Task: estimate the r2SCAN on r2SCAN+rVV10 geometries result for intact adsorbed imidazole on dried amorphous SiO2, with strained, exposed Si and 1.4 free OH per nm² (coverage 0.69 per nm²) (remark: one small patch, and a learned potential made the glass; the surface is metastable, as it has a lower form).
Answer: adsorbate-induced VL shift vs. the surface before adsorption -1.60 eV

Q: What does r2SCAN give for the point defect Sr_{Zr} in baddeleyite (ZrO2) (charge -2)?
A: The partial charge q from Bader analysis of one O atom 2.3 Å away from the defect center, the lower in signed value of 2 types there is -1.35 e, the q_Bader(O) at 2.3 Å from the defect centre (mean of 2 atoms, higher-valued of 2 distinct sets there) is -1.29 e, the average Bader charge of 2 O atoms 2.4 Å from the defect center (lower-valued of 2 types at that distance) is -1.35 e, the O QTAIM charge (single atom, 2.4 Å from the defect centre, higher-valued of 2 site types there) is -1.29 e, the QTAIM charge of a single O atom 2.5 Å away from the defect centre is -1.36 e and the average net Bader charge of 2 zirconium atoms at a distance of 3.4 Å from the defect centre is 2.65 e.